| formula | case | method | remark | average initial-state C 1s core-level shift (CLS, binding-energy scale) from pristine bulk for 2 atoms in the shell 2.7 Å from the defect center, lower in value of the shell's 2 environments [eV] | initial-state C 1s core-level binding energy shift relative to the pristine crystal, averaged over 2 atoms at 2.7 Å from the defect center (higher value of 2 inequivalent site types at that distance) [eV] | initial-state chemical shift of the carbon 1s binding energy for one atom 3.6 Å from the centre of the defect, referenced to the perfect lattice [eV] | initial-state chemical shift of the carbon 1s binding energy for one atom 3.8 Å from the centre of the defect, referenced to the perfect lattice [eV] | initial-state chemical shift of the carbon 1s binding energy for one atom 4.6 Å from the centre of the defect, referenced to the perfect lattice [eV] |
|---|---|---|---|---|---|---|---|---|
| 4H-SiC | nearest-neighbor O_i–N_C pair, 4H polytype, -1 charge state, C site with 4 Si neighbors at 1.89 Å | DFT-r2SCAN | such values missed their lab check | -1.14 | -0.59 | -0.61 | -0.32 | -0.60 |